crystal & symmetry & system & functional & remark & result \\
\hline
gas-phase dissociation GaMe(OtBu) → GaMe + OtBu & - & - & r2SCAN-D4//ωB97X-D3(BJ) & not checked against measurements & bond cleavage energy at 0 K 2.47 eV \\
reactant complex of the gas-phase protolysis Ni(tmeda)Cl2 + N2H4 → Ni(NH2NH)(tmeda)Cl + HCl & - & triplet; tmeda: tetramethylethylenediamine & ωB97X-D3(BJ) (ωB97X-V for some structures) & - & relative entropy at 298 K and 1 bar (vs. separated reactants) -173.1 J/(mol K) \\
amorphous In-Ga-Zn-O (In:Ga:Zn = 5:1:6) & - & O atom (bonded to 3 In and 1 Zn; to 4 In and 1 Zn without the defect; 3.42 Å from the defect) at an O vacancy (charge +2; the missing O was bonded to 4 In; nearest metals In at 1.8 Å, In at 2.2 Å, In at 2.2 Å, In at 2.8 Å and In at 3.6 Å) & DFT (r2SCAN) & such values missed their lab check; a learned potential made the glass; includes a lasting rearrangement of the glass & ¹⁷O C_Q 1.72 MHz; quadrupole asymmetry parameter η 0.89 \\
clean Mo(110) & - & reaction MoO2(acac)2 → MoO(acac)2* + O* (MoO2(acac)2 = bis(acetylacetonato)dioxomolybdenum) at a full inhibitor layer of acetylacetone (enol) (bound by Hacac → C5H7O2* + ½ H2; 3.3 per nm²), in-plane cell area 1.54 nm² & r2SCAN+rVV10 & not checked against measurements; from a constrained structure, not a true saddle; the inhibitors move aside, over an unknown barrier; the top may be a constrained point on the way into the layer & apparent activation energy relative to the separated reactants 0.25 eV; inhibitor-induced shift in transition-state energy (inhibited minus uninhibited surface, each at its best site) 6.60 eV \\
α-cristobalite SiO₂(101) with single silanols (one OH per surface Si) at 4.9 per nm² & - & reaction O-SiMe3* + SiH2(NEt2)2 → O-SiH2(NEt2)* + SiMe3(NEt2) (inhibitor's displacement; following O-H* + SiMe3(NMe2) → O-SiMe3* + HNMe2; the grafted Si is bonded to one O of the surface), in-plane supercell area 1.63 nm² & r2SCAN+rVV10 & - & Bader charge of the reacting O atom at the transition state -1.61 e; Bader charge of the reacting N atom at the transition state -1.57 e \\
amorphous Ta2O5 with 4.7 OH per nm² & - & reaction O-H* + HfCp(OMe)3 → O-Hf(OMe)3* + CpH (HfCp(OMe)3 = (cyclopentadienyl)trimethoxohafnium), 1.27 nm² cell & r2SCAN+rVV10 & one patch of a glass that a learned potential made; the slab has a lower form & d_Hf-O (new bond, product state) 1.96 Å \\
gas-phase reaction Mo(CO)5(CNMe) → Mo(CO)4(CNMe) + CO & - & CNMe: methyl isocyanide & PBE0-D3(BJ) & - & d(Mo-C) to the leaving ligand in the reactant 2.044 Å; Σ(Wiberg-Mayer bond orders) to the leaving ligand 0.81; relaxed bond stiffness (inverse compliance) of the bond being cleaved 209 N/m; QTAIM charge of the leaving ligand in the reactant -0.25 e; electronic dissociation energy to unrelaxed fragments 193 kJ/mol \\
am-InGaZnO₄ & - & O atom (bonded to 2 In, 1 Ga and 1 Zn at 1.93 to 2.22 Å), no defects, quench #8 & LAK on r2SCAN geometries & such values missed their lab check; a learned potential made the glass & ¹⁷O C_Q -2.80 MHz \\
amorphous In-Ga-Zn-O (In:Ga:Zn = 1:1:2) & - & Ga atom (bonded to 4 O; 2.84 Å from the defect) at interstitial H (charge -1; as a hydroxyl; nearest metals Zn at 2.3 Å, Zn at 2.4 Å, In at 2.5 Å, Ga at 2.6 Å and Ga at 2.8 Å) & DFT (r2SCAN) & such values missed their lab check; a learned potential made the glass; it may ionize in a larger cell; metals trap two of the electrons, and in HSE06 such forms are almost never as stable as charge +1 & gallium-71 quadrupolar coupling C_Q 15.9 MHz; quadrupole asymmetry parameter η 0.65 \\
HCO on Ir(111) with 7.8 preadsorbed O atoms per nm² & - & slab cell with a surface area of 1.03 nm² & rev-vdW-DF2 & - & shortest C-Ir distance (adsorbate C, surface Ir) 1.97 Å; shortest O-Ir distance (adsorbate O, surface Ir) 2.19 Å; C-H bond length of the adsorbed species 1.11 Å; C-O bond length of the adsorbed species 1.26 Å \\
MoSi₂ (moly disilicide) & I4/mmm, No. 139 & stacking fault on (110), offset by 1/4[11̄1], ε⊥ = 3% (tensile), with the work term at fixed normal stress & LDA on r2SCAN geometries & the same calculation in r2SCAN missed its lab check & fault energy per unit area 371 mJ/m² \\
MgSiO₃ in non-crystalline form & - & reaction Si-O + H2O → Si-OH + H-O of one molecule with one Si-O bond, at one 1.55 Å bond of the attacked SiO4 unit, selected for low transition-state energy, the leaving O bridging 1 Si and 1 Mg at an angle of 151° & PBE0-D3(BJ) on r2SCAN+rVV10 geometries & the same calculation in r2SCAN+rVV10 missed its lab check on reaction energies; a learned potential made the glass; other bonds change too; the search is unsure in glasses with a metal; the attacked bond doesn't fully break & reaction energy relative to the gas-phase molecule and the pristine glass (negative = exothermic) -0.31 eV \\
gas-phase reaction SiEt4 + H2O → SiEt3(OH) + C2H6 & - & - & ωB97M(2)//PBE0-D3(BJ) & not checked against measurements; the barrier from the reactants' complex may be much higher & enthalpy of activation at 298 K (one step, relative to separated reactants) 209.7 kJ/mol \\
Nb(CH₃)₃Cl₂/SiH₂Cl₂ thermal ALD of NbSi₂ (Nb(CH₃)₃Cl₂ dosed first) on Si-terminated NbSi₂(101̄2) & - & doses: 10 Pa for 2 s then 100 Pa for 10 s, with 5 s purges & a mean-field microkinetic model on RPBE//rev-vdW-DF2 (worse than guessing on published processes) & this model missed its lab check; the model has no sink for the precursor's carbon, so any that stays limits growth; some by-products' volatility is assumed; saturation is unsure, as dense layers rebuild the surface; no growth of NbSi2; that may be false, as this functional puts deposition too far uphill & net growth per cycle of niobium at a deposition temperature of 200 °C -0.023 atoms/nm²; net growth per cycle of silicon at a deposition temperature of 200 °C -0.046 atoms/nm²; net growth per cycle of niobium at a deposition temperature of 300 °C 0.00 atoms/nm²; net growth per cycle of silicon at a deposition temperature of 300 °C 0.00 atoms/nm²; net growth per cycle of niobium at a deposition temperature of 400 °C 0.00 atoms/nm²; net growth per cycle of silicon at a deposition temperature of 400 °C 0.00 atoms/nm² \\
p(2×2) asymmetric-dimer reconstruction of clean Ge(100) & - & C atom (bonded to 3 H and O) of intact adsorbed MeOH, θ = 0.78 nm⁻² & r2SCAN+rVV10 & - & C–H bond length 1.09 Å; C–O bond length 1.45 Å; height above the topmost non-hydrogen atom of the adsorbate-free surface 1.3 Å \\
H/Ru(0001) (EtCp precoverage 1.3 nm⁻²) & - & slab cell with a surface area of 1.59 nm² & RPBE//rev-vdW-DF2 & the same calculation in rev-vdW-DF2 missed its lab check on clean surfaces & reaction energy of formation from gaseous H₂ -0.23 eV \\
B4 zinc(II) oxide & - & Rh dopant on a Zn site (Rh_Zn), μi = μi(pure element) for every species & r2SCAN with HSE06 band edges & not checked against measurements & formation energy for EF in the middle of the band gap 3.78 eV; equilibrium charge state for a mid-gap Fermi level 1 e \\
MgO:Be (rock salt, 4 Be_Mg in 16 f.u.) & - & one quasi-random cell, (111) film clamped to the lattice of NbN, space group P1, pseudocubic axes a ≤ b ≤ c & DFT (LDA) & the same calculation in PBEsol on the r2SCAN+rVV10 structure missed its lab check; the rock-salt cell is probably only metastable; the rock-salt cell is far from its ideal form; for one orientation of the dopants & ε∞ along a 2.98; optical dielectric constant along the b axis 3.00; clamped-ion dielectric constant in the c direction 3.08 \\
HfSiO4 & I41/amd & N on O's site next to interstitial H, charge -1, spin 1/2, about C1 symmetry, nucleus: O with 1 Si at 1.61 Å and 2 Hf at 2.18 Å, 2.18 Å from the atom with the most spin & hybrid DFT (HSE06) & this charge is never the stable one & ¹⁷O hyperfine coupling (Axx + Ayy + Azz)/3 7.80 MHz; uniaxial hyperfine constant b of the oxygen-17 nucleus (A∥ = a + 2b) -1.37 MHz; atomic spin population (Voronoi partitioning) 0.043 electrons; atomic s spin population ρs (PAW sphere) -0.001 electrons; PAW-sphere p spin population of the atom -0.002 electrons \\
gas-phase dissociative electron attachment e⁻ + ZnMe(OSiH3) → Zn(OSiH3) + CH3⁻ & - & - & ωB97M-V//ωB97X-D3(BJ) & not checked against measurements & 0 K thermochemical threshold energy 3.26 eV \\
first transition state in the aqueous cleavage of the Si-C bond of SiF3-CH3 (a cluster model of a low-k organosilicate) by OH⁻ & - & 6 further explicit waters, etchant at 1 mol/L, associative path; at this point: Si-O forms and H transfer & ωB97M-V/SMD//B3LYP-D4 & - & Si(central)–C(leaving) Wiberg index 0.85; partial charge on the central Si from IAO population analysis 2.01 e; IAO charge on the leaving C -0.96 e; Wiberg bond order (WBO) of the forming silicon–oxygen bond 0.03 \\
the gas-phase dissociation WCl4(NH2) → WCl3(NH2) + Cl & - & - & B2GP-PLYP-D3(BJ)//ωB97X-D3(BJ) & not checked against measurements & bond cleavage energy at 0 K 3.47 eV \\
clean Cu(111) & - & ordered monolayer of the carboxylic acid C3H6O2 (R-COOH → RCOO* + ½ H2, R = ethyl), coverage 5.21 molecules nm⁻², 2 per surface cell & optB88-vdW on rev-vdW-DF2 geometries & this kind of calculation missed its lab check; such changes were mostly too negative; noisy by about 0.05 eV & overlayer-induced change in work function ΔW -0.98 eV \\
antipolar Pbca ZrO₂ (100) slab in vacuum (3 cation layers) & - & indices based on a 10.1 × 5.3 × 5.1 Å unit cell, bare surfaces & one-shot HSE06 on r2SCAN+rVV10 orbitals and geometries & not checked against measurements; it may have no barrier to the lower form; only metastable; the k-mesh can miss a band edge & electron affinity from the bulk band edge for the surface with the higher vacuum level 3.11 eV; E_vac − E_CBM(bulk) at the face with the lower vacuum level 2.77 eV \\
NH₃-induced splitting of the Si–N bond in a water-solvated silicon nitride cluster (Si(NH₂)₂(OH)-NHSiH₃) & - & 3 added explicit waters, c(etchant) = 1 mol/L, along the associative path & ωB97M-V/C-PCM//B3LYP-D4 & this method missed its lab check; ωB97M-V's Si-N barriers are far below those from measured etch rates & free energy of activation ΔG_act (25 °C, max. rise from reactants or any prior minimum) 101.5 kJ/mol; common logarithm of the transition-state theory (TST) rate per bond per second in 1 molar etchant at 25 °C -5.0 \\
a free-standing (101) film of 8 cation layers cut from polar orthorhombic (Pca21) HfO2 & - & polar axis c, with 1 × (OH⁻ added on the positive face and H⁺ added on the negative face) per 36 Å² cell & r2SCAN+rVV10 & not checked against measurements & mean d(M–O_2c) at the P⁻ surface 1.97 Å; mean Bader charge on O atoms coordinated to 2 cations on the negatively poled surface -1.25 e; mean d(M–O_3c) at the P⁻ surface 2.13 Å; mean Bader charge on O atoms coordinated to 3 cations on the negatively poled surface -1.32 e; average bond length of OH coordinated to 2 cations on the negatively polarized surface 2.22 Å; mean atoms-in-molecules (AIM) charge of OH shared by 2 cations on the negatively poled face -0.70 e \\
gaseous RuFCl⁺ & - & quartet, cation of: chlorofluororuthenium & ωB97M-V//ωB97X-D3(BJ) & - & sextet energy relative to the quartet (without ZPE) 0.21 eV \\
amorphous In-Ga-Zn-O (In:Ga:Zn = 2:3:1) & - & O atom (bonded to 1 In, 1 Ga and 1 Zn at 1.82 to 2.13 Å), no defects, quench #1 & HSE06 on r2SCAN geometries & such values missed their lab check; a learned potential made the glass & ¹⁷O C_Q 5.05 MHz \\
polar orthorhombic (Pca21) Hf₀.₅Zr₀.₅O₂ with Ga on 6.25% of the cation sites and compensating vacancies on 1.56% of the O sites & - & coherent with the (111) plane of the polar phase at +1% biaxial strain, in its own most stable orientation, one SQS supercell (Hf₁₅Zr₁₅Ga₂O₆₃) & DFT-PBEsol & not checked against measurements & pseudocubic lattice parameter, shortest axis 5.036 Å; middle pseudocubic lattice parameter 5.064 Å; longest pseudocubic lattice constant 5.262 Å \\
aqueous [Ni(SO4)2(H2O)4]²⁻ & - & octahedral, triplet, ligand bound by 2 sulfuryl O; ligand, in any protonation state: sulfate & B3LYP-D4/C-PCM with no outer waters & - & largest harmonic vibrational wave number ν̃ 3804 cm-1 \\
W(PH₃)⁺ → W⁺ + PH₃ (gas phase) & - & - & ωB97M-V//ωB97X-D3(BJ) & not checked against measurements; includes a large, rough spin-orbit shift & D(0 K) 2.31 eV \\
entrance-channel complex of the protolysis PtCl₂(CO)₂(g) + (CH₃)₃CNH₂(g) → Pt((CH₃)₃CNH)Cl(CO)₂(g) + HCl(g) & - & calculated as a singlet & ωB97X-D3(BJ) & - & distance between the H and Cl atoms that become bonded in the reaction 5.47 Å; Mayer bond order for the hydrogen–chlorine bond established in the course of the reaction 0.00 \\